maricite-type AgMgVO4 (100) surface, top layer O, then V, Ag and 3 O by DFT (r2SCAN) => half the trace of the surface stress tensor (tensile positive) 0.2 N/m
Sb16Se3 (10-119) surface (R-3m, #166), top layer Sb16Se3, then Sb16Se3 by r2SCAN+rVV10 => half the trace of the surface stress tensor (tensile positive) -0.1 N/m
BaIn2Te2S2 (010) surface (Cccm, #66), top layer a half-occupied layer of Ba, then S by r2SCAN+rVV10 => half the trace of the surface stress tensor (tensile positive) -0.2 N/m
SnPO3F (10-2) surface (P21/c, #14), top layer F (out of OF), then O (out of OF) and O by r2SCAN+rVV10 => half the trace of the surface stress tensor (tensile positive) 0.4 N/m